Computed values

[HISS] N on O's site with added H near the interface of amorphous Al2O3 on β-Ga2O3(-201), 1.1 Å into the β-Ga2O3 from interface 1 (remark: one site in one model; a metastable level in HSE06; the passivant doesn't stay bonded at the defect; includes a wider rearrangement of the stack; its depth differs with its charge; the same calculation in HSE06 missed its lab check): thermodynamic transition level ε(+2/+1) relative to the β-Ga2O3 VBM = 2.83 eV
[HSE06] oxygen vacancy near the a-SiO2/β-Ga2O3(010) interface, 3.7 Å into the β-Ga2O3 from interface 1, at a site bonded to 3 Ga (remark: one site in one model; a metastable level; this method missed its lab check): thermodynamic transition level ε(+2/+1) relative to the β-Ga2O3 VBM = 3.34 eV, transition level below conduction band of β-Ga2O3 (+2/+1) = 0.85 eV, Fermi level above the amorphous SiO2 VBM at which charge states +2 and +1 have equal formation energy = 3.81 eV, separation between the amorphous SiO2 conduction-band edge and the +2/+1 trap level, EC − Et = 3.66 eV, thermodynamic transition level ε(+1/0) relative to the β-Ga2O3 VBM = 2.82 eV, transition level below conduction band of β-Ga2O3 (+1/0) = 1.37 eV